First-principles data

C replacing N (site 5 of 8) in ordered Si2.5Ge0.5N4 (space group #6) (site fraction 1/16) was studied in r²SCAN, where its net spin magnetization integrated over the cell equals 0.999 μB and its largest on-site spin moment equals 0.386 μB.
Within GGA-PBE, the (010) surface of Ga3AlAs4 (space group Cm) (8.1 Å film) is found to have an electron affinity of 3.84 eV.